Simulation summary

At the r²SCAN with spin–orbit coupling level, hole transport in Ag5VS4F2 (Amm2, No. 38) (remark: The undoped crystal's own electrons and holes change the coefficient by 10 μV/K or more up to 10¹⁹ per cm³ at 600 K and up to 10²⁰ at 900 K, and the second set's often at heavier doping and lower temperature too. Those values hang on the gap, and on giving electrons and holes the same relaxation time. r2SCAN usually makes a gap too narrow. HSE06 gives these bands a gap of 1.10 eV) shows a maximum PF/τ at room temperature of 19 ×10¹⁰ W/(m K² s), a maximum PF/τ at 600 K of 39 ×10¹⁰ W/(m K² s) and a maximum PF/τ at 900 K of 56 ×10¹⁰ W/(m K² s). According to HSE06 with spin–orbit coupling, hole transport in Ag2SnSiS4 (Pmn2_1, No. 31) has a maximum PF/τ at room temperature of 23 ×10¹⁰ W/(m K² s), a maximum PF/τ at 600 K of 46 ×10¹⁰ W/(m K² s) and a maximum PF/τ at 900 K of 64 ×10¹⁰ W/(m K² s).